Calculations on a surface Ti atom (bonded to H and 5 O; 1.0 Å below the adsorbate-free surface's top heavy atom) beside the adsorbed product of the step H2 → H* + H* (H2 dissociates at a bond to H) on bare (110) surface of rutile TiO2 (coverage 0.87 per nm²) with PBEsol ΔSCF on r2SCAN+rVV10 geometries (remark: the product may have lower forms; less sure, as electrons probably drifted into a level that the hole pulls down; less sure for a transition metal in a compound) yield an EB(Ti 2p3/2) − EB(substrate Ti 2p3/2) of -0.24 eV.
Calculations on a surface Ti atom (bonded to 5 N, and to Cl of the adsorbate; 0.1 Å below the adsorbate-free surface's top heavy atom) beside the adsorbed product of the step AlMe2Cl → AlMeCl* + Me* on bare TiN(100) surface (coverage 0.86 per nm²) with RPBE ΔSCF on r2SCAN+rVV10 geometries (remark: its lab check passed, but had no case like this; the program warned about the relaxation's electronic state; the product may have lower forms) yield an EB(Ti 2p3/2) − EB(substrate Ti 2p3/2) of 0.11 eV.